Ti6Au3N4 [P-31m] | DFT-r2SCAN | volume: 12.6 Å³ per atom
Al7RbO2N6 [I-4m2] | DFT-HSE06 | calculated least direct gap: 4.83 eV
Sn3CuNi16GePTeSe [I4mm] | DFT-r2SCAN | energy of formation: -0.22 eV per atom
HfAl2O5 [Pbam] | DFT-r2SCAN | shear modulus: 123 GPa | Young's modulus: 310 GPa
Mo8PdCo7Sr16O48 [P-1] | r²SCAN+U | volume: 12.5 Å³ per atom
Ga3Cu3Ir7Hf7Li3Sb4 [R3] | DFT-r2SCAN | volume: 16.6 Å³ per atom
TiLi2B4 [R-3m] | DFT-r2SCAN | net moment: 0.00 μB per atom
Fe8Ga [R-3], (02-21) surface | DFT-r2SCAN | surface energy: 2.44 J/m²
La3PbSb4S12(100) slab [P1] | RPBE (remark: relaxed again to a volume 11% larger than its try's) | adsorption energy of H by RPBE: -0.92 eV
BeThN2 [Cmcm] | DFT-r2SCAN | energy of formation: -1.56 eV per atom
Cu2O (cuprous oxide) [Aem2], (106) surface | r²SCAN+U (remark: may be polar) | surface energy: 0.84 J/m²
CoFeSi2 [P2_1] | DFT-r2SCAN | density: 6.63 g/cm³ | energy above competing phases: -12 meV/atom | cohesive energy: 5.08 eV/atom | states at Fermi level: 0.14 per eV per atom